First-principles data

Q: What does r2SCAN give for the Si_Hf–P_Si center in zircon-type HfSiO4 (charge-state-specific ground-state geometry) (remark: the supercell may bias an open shell's anisotropy; not checked against measurements)?
A: The slope of the defect formation energy versus biaxial strain in the (001) plane (tensile positive) for charge state 0 is 44 meV/%, the rate of change of the formation energy with uniaxial-stress tensile strain along [100], q = 0, lowest value over orientations is -27 meV/% and the dE_f/dε for uniaxial stress ∥ [100] (ε > 0 in tension, q = 0, max. over orientations) is 69 meV/%.

Task: estimate the HSE06 on r2SCAN geometries result for an O atom (bonded to 3 In and 2 Zn; to 2 In and 1 Zn without the defect; 3.65 Å from the defect) at interstitial H (charge -1; as a hydroxyl; nearest metals In at 2.6 Å, In at 2.7 Å, In at 3.2 Å, In at 3.2 Å and In at 3.4 Å) in amorphous oxide of In and Zn in the atomic ratio 1:1 (remark: such values missed their lab check; a learned potential made the glass; it may ionize in a larger cell; metals trap two of the electrons, and in HSE06 such forms are almost never as stable as charge +1).
Answer: ¹⁷O QCC (C_Q) 2.69 MHz

Q: What does PBE0-D3(BJ)//ωB97X-D3(BJ) give for the gas-phase dissociative ionization e⁻ + PdCl2(cod) → PdCl2⁺ + cod + 2 e⁻ (cod: 1,5-cyclooctadiene) (remark: not checked against measurements)?
A: The reaction threshold energy from thermochemistry at 0 K is 13.04 eV.

Q: What does r2SCAN+rVV10 give for Sc substituting for Se in free-standing monolayer 2H-WSe2?
A: The favored charge state with the Fermi energy at the gap centre is 0.00 e.

Q: What does r2SCAN give for an In atom (bonded to 5 O and 1 H; to 5 O without the defect; 2.33 Å from the defect) at an O vacancy holding two H (charge 0; as two H on metals; the missing O was bonded to 1 In and 2 Ga; nearest metals Ga at 2.0 Å, In at 2.0 Å, Ga at 2.4 Å, Ga at 3.0 Å and Ga at 3.2 Å) in amorphous oxide of In and Ga in the atomic ratio 1:5 (remark: such values missed their lab check, which had only other elements; a learned potential made the glass)?
A: The ¹¹⁵In C_Q is -266 MHz and the asymmetry parameter η of the electric field gradient tensor is 0.65.

Task: estimate the PBEsol result for the band of the C-C stretch of CH3 bonded to C (2 modes per cell) at the reacting site after the step ZnEt2 → ZnEt* + Et* on bare ruthenium (0001) substrate (cell area 1.0 nm²) (remark: the product may have lower forms).
Answer: average interatomic distance in the bonds that stretch 1.527 Å

Task: estimate the LAK on r2SCAN geometries result for an O atom (bonded to 3 In and 1 Ga at 1.88 to 2.63 Å) in a-In–Ga–Zn–O with cation ratio In:Ga:Zn = 4:1:1 (defect-free quenched configuration #5) (remark: such values missed their lab check; a learned potential made the glass).
Answer: ¹⁷O QCC (C_Q) 4.11 MHz

Q: What does RPBE on r2SCAN geometries give for a recoiling Ga atom in GaP [F-43m] (bonded to 4 P, 144-atom cell at 0 K, kicked along [-1 -0.72 0.65], 11° from pointing at a bonded neighbour, on a line that passes 0.5 Å from the P atom 2.3 Å ahead, one trajectory after a recoil of 17.2 eV) (remark: not checked against measurements)?
A: The excess energy of the relaxed damaged cell over the undamaged cell is 2.78 eV.

Q: What does HISS give for V_O near the interface of amorphous Al2O3 deposited on monolayer MoS2 (a-Al2O3 side, 3.8 Å from interface 2, site with 3 Al nearest neighbors) (remark: one site in one model; one charge is only metastable; not converged with the cell's size; the same calculation in HSE06 missed its lab check)?
A: The E(+1/0) − Ev, 1L-MoS2 is 2.83 eV.

Q: What does rev-vdW-DF2 give for the band of the Si-C stretch of CH3 bonded to Si (the lower in wavenumber of 2 such; one mode per cell) at the reacting site after the step N-H* + SiMe2(NMe2)2 → N-SiMe(NMe2)2* + CH4 on β-Si3N4(0001) covered with NH2 (6.0 nm⁻²) and NH (6.0 nm⁻²) (cell area 1.5 nm²) (remark: the product may have lower forms)?
A: The average interatomic distance in the bonds that stretch is 1.881 Å.

Q: What does r2SCAN on HSE06 geometries give for the H_i–B_Mg center in MgO (magnesium oxide) (charge +1, spin 1/2, about Cs symmetry, nucleus: O with 5 Mg at 1.99 to 2.07 Å, 2.79 Å from the atom with the most spin, mean of 2 alike) (remark: this charge is never the stable one; in a test radical the isotropic part was over 25% off the all-electron value)?
A: The ¹⁷O A_iso is -21.3 MHz and the A_dip(¹⁷O) (A∥ = A_iso + 2A_dip) is -4.66 MHz.

Q: What does ωB97M-V/SMD//B3LYP-D4 give for the sixth intermediate in the aqueous cleavage of the Si-O bond of Si(NH2)2(OH)-OSiH3 (a cluster model of silicon oxynitride) by HF with HCl (3 further explicit waters, etchant at 1 mol/L, its parts already together, associative path; at this point: adduct)?
A: The Wiberg bond index of the Si–O bond to the leaving group is 0.37, the intrinsic atomic orbital partial charge on the central silicon atom is 1.84 e, the IAO charge on the leaving O is -0.85 e and the Wiberg bond order of the new Si–F bond is 0.49.

Q: What does r2SCAN on r2SCAN+rVV10 geometries give for a substrate-free Hf0.5Zr0.5O2 film with a thickness of 6 cation layers, cut parallel to the (100) plane of the polar Pca21 crystal (c-axis polar, Hf and Zr planes alternating, 1×2 supercell, no adsorbates, 2 Lu replacing Hf plus 1 O vacancy per 51 Å² cell, dopants in the mid-film layers) (remark: not checked against measurements; includes a rearrangement of a face; its sign can depend on which middle layer the dopants took)?
A: The dopant-induced change in the vacuum energy difference across the slab (surface with higher E_vac before doping minus the opposite surface) is -0.38 eV.

Q: What does DD-r2SCAN give for the N_O–B_Si center in sinoite (Si2N2O) (charge-state-specific ground-state geometry) (remark: not checked against measurements)?
A: The Ω_rel for q = -1 with EF at the valence-band maximum is -3.5 Å^3 and the relaxation volume in charge state -1 with the Fermi level at the conduction band minimum is -13.7 Å^3.

Task: estimate the optB88-vdW//rev-vdW-DF2 result for adsorbed WO2 on tetragonal WSi2(112) (Si termination, 12.1 O/nm² preadsorbed) (surface cell area 1.24 nm²) (remark: the same calculation in rev-vdW-DF2 missed its lab check on clean surfaces; the surface itself rearranges; the layer rearranges into a higher form than its reference, and a lower one may exist; an adsorbed state may be short-lived; may include a further rebuilding of the surface; the clean surface was searched harder than the layer).
Answer: ΔΔE_ads vs. clean surface (positive = weaker binding) 0.90 eV

Q: What does r2SCAN give for O interstitial defect in amorphous In2O3 (site whose q = 0 relaxed structure is a peroxide, In–O distances 2.21 and 2.42 Å to one O and 2.25, 2.32 and 2.56 Å to its partner) (remark: a learned potential made the glass; not checked against measurements, and a related check on crystals missed; a single hole may be bound too weakly; one site in one model)?
A: The correlation energy U including structural relaxation is 0.01 eV.

Q: What does r2SCAN+rVV10 with HSE06 band edges give for Pt on Sb's site in BiSbTe3 [P2/m] (an ordered alloy) (remark: a further charge may be stable; this method missed its lab check)?
A: The maximum stable charge state is 1 e and the lowest stable charge state q is -1 e.

Task: estimate the r2SCAN+rVV10//rev-vdW-DF2 result for an adlayer of Al(CH3) on the Al-terminated (110) surface of D0₂₃-type ZrAl3 (surface cell area 1.47 nm²) (remark: not checked against measurements).
Answer: mean energy of formation per adsorbate from Al(s), CH4(g) and H2(g) at 0.7 per nm² 0.13 eV, mean energy of formation per adsorbate from Al(s), CH4(g) and H2(g) at 4.1 per nm² 0.12 eV, mean energy of formation per adsorbate from Al(s), CH4(g) and H2(g) at 5.4 per nm² 0.13 eV, mean energy of formation per adsorbate from Al(s), CH4(g) and H2(g) at 8.2 per nm² 0.23 eV, mean energy of formation per adsorbate from Al(s), CH4(g) and H2(g) at 9.5 per nm² 0.35 eV and mean energy of formation per adsorbate from Al(s), CH4(g) and H2(g) at 10.2 per nm² 0.44 eV

Task: estimate the TASK result for interstitial O near the interface of amorphous HfO2 on amorphous InGa3Zn2O8 (4.1 Å into the amorphous HfO2 from interface 2, bonded to 2 Hf + 1 O at charge 0, bonded to 5 Hf at charge -2) (remark: one site in one model; shallow levels aren't counted; its depth differs with its charge).
Answer: thermodynamically stable charge state with EF at the valence band maximum of amorphous InGa3Zn2O8 0.00 e and thermodynamically stable charge state for EF at the a-InGa3Zn2O8 CBM -2 e

Q: What does r2SCAN give for Zr substitution for Cu at the (112)[1-10] symmetric tilt GB in CuAl2 (θ phase) (Cu substitutional site, 1.7 Å off the boundary plane, 1 solute/0.83 nm²) (remark: not checked against measurements)?
A: The segregation energy from substitutional solution in the CuAl2 bulk (negative when the solute is bound) is -1.38 eV.

Q: What does DD-PBE0 on HSE06 geometries give for Hg_Si in 4H-SiC (4H polytype, charge 0, spin 1, on the hexagonal site of Si, about Cs symmetry, nucleus: Si with 4 C at 1.84 to 1.88 Å, 1.84 Å from the atom with the most spin)?
A: The ∫(ρ↑ − ρ↓) dV over the atom's Voronoi cell is 0.002 electrons.

Q: What does PBEsol give for the band of the rock of CH3 bonded to C (the higher in wavenumber of 2 such; 2 modes per cell) at the reacting site after the step O-H* + Hf(MeCp)2Me(OMe) → O-Hf(MeCp)2Me* + MeOH on SiO2(101) (α-cristobalite, 4.9 single silanols/nm²) (cell area 1.6 nm²) (remark: not checked against measurements; the product may have lower forms)?
A: The per-cell infrared absorption intensity for light polarized normal to the surface is 52 km/mol.

Task: estimate the HISS + transition-state theory with a kT/h prefactor result for a Si dangling bond (two O neighbors and one Si neighbor) near the interface between SiO2 and Si0.75Ge0.25(110) pseudomorphically strained to Si (1.4 Å into the amorphous SiO2 from interface 1, total charge 0, reaction: Si-H + NH3 → Si-NH2 + H2) (remark: one path at one site in one model; an end point may not be fully relaxed; more than one step, with one saddle converged; not checked against measurements).
Answer: log10 k_−1 (k_−1 in s⁻¹, reverse step, ZPE-corrected) at 125 °C 1.0 and log10 k_−1 (k_−1 in s⁻¹, reverse step, ZPE-corrected) at 400 °C 6.1

Task: estimate the harmonic transition-state theory on optB88-vdW//rev-vdW-DF2 result for the reaction Hf(CH2)* → Hf* + CH2* on Si-terminated HfSi(210) (axes b < c < a) (remark: the same calculation in rev-vdW-DF2 missed its lab check on barriers).
Answer: log10(kf/s⁻¹) at 200 °C 1.8, log10(kf/s⁻¹) at 300 °C 3.6, log10(kf/s⁻¹) at 400 °C 4.8 and log10(k_rev/s⁻¹) at 300 °C, per site at unit coverages 8.0